| Crystal | Case | Functional | Remark | Result |
|---|---|---|---|---|
| the reaction AlH(CH3)Cl* → Al(CH3)Cl* + H* on Al-terminated NiAl(100) | - | r2SCAN+rVV10//rev-vdW-DF2 | the same calculation in rev-vdW-DF2 missed its lab check | activation energy (E_a) relative to the adsorbed reactant state 0.47 eV; energy of the activated complex relative to the reactant in the gas phase -2.31 eV |
| H2O2* dissociation into OOH* + H* on the Rh(111) surface at an acac coverage of 1.9 nm⁻² | 1.57 nm² cell, acac: acetylacetonate | optB88-vdW//rev-vdW-DF2 | the same calculation in rev-vdW-DF2 missed its lab check on clean surfaces' barriers; an adsorbed state may be short-lived; only an estimate, as no saddle converged; a reactant or product has no intact minimum; further bonds break past the saddle | activation energy (E_a) relative to the adsorbed reactant state 0.59 eV |
| the reaction Ir(CH2CHCH2)(CO)3* → Ir(CH2CHCH)(CO)3* + H* on Ir(111) precovered with 3.1 CH2CHCH2 per nm² | 1.61 nm² cell | optB88-vdW//rev-vdW-DF2 | the same calculation in rev-vdW-DF2 missed its lab check on clean surfaces' barriers; a bond is so stretched that an adsorbate may be little more than its pieces; a ligand is bound by another atom than usual; the barrier may be far too high, as the path may not begin at the reactant's lowest pose | activation energy (E_a) relative to the adsorbed reactant state 0.89 eV |
| dissociation step SiH3CH3(a) → CH3(a) + SiH3(a) on the Si-terminated Mo3Si(110) slab with extra Si preadsorbed at an areal density of 8.9 nm⁻² | in-plane cell area 1.35 nm² | RPBE//rev-vdW-DF2 | the surface itself rearranges; the reactant is unbound in this method, so this means little | activation energy (E_a) relative to the adsorbed reactant state 1.65 eV |
| dissociation of adsorbed Si2H6 into adsorbed SiH3SiH2 and H on O-precovered Ru(10-15) (8.9 O atoms per nm²) | in-plane cell area 1.35 nm² | r2SCAN+rVV10//rev-vdW-DF2 | the same calculation in rev-vdW-DF2 missed its lab check on clean surfaces' barriers; it may split as it lands; the search may have missed a lower arrangement of the layer; the barrier may be too low, as DFT didn't follow the whole path | activation energy (E_a) relative to the adsorbed reactant state 0.11 eV |
| SiCl3N(CH3)2(ads) → N(CH3)2(ads) + SiCl3(ads) on Mo/Si-terminated t-MoSi2(110) | - | optB88-vdW//rev-vdW-DF2 | the same calculation in rev-vdW-DF2 missed its lab check; only an estimate, as no saddle converged | activation energy (E_a) relative to the adsorbed reactant state 0.87 eV; energy of the activated complex relative to the reactant in the gas phase -0.87 eV |
| CH3CH(CH3)OH* → CH3CH(CH2)OH* + H* on ethylbenzene-precovered Mo(110) (1.7 molecules/nm²) | 1.75 nm² cell, PhEt: ethylbenzene | r2SCAN+rVV10//rev-vdW-DF2 | the same calculation in rev-vdW-DF2 missed its lab check on clean surfaces' barriers; the search may have missed a lower arrangement of the layer | activation energy (E_a) relative to the adsorbed reactant state 0.77 eV |
| the reaction CH3N* → CH2N* + H* on Al/Cu-terminated θ-CuAl2(101) | - | optB88-vdW//rev-vdW-DF2 | the same calculation in rev-vdW-DF2 missed its lab check | activation energy (E_a) relative to the adsorbed reactant state 1.41 eV |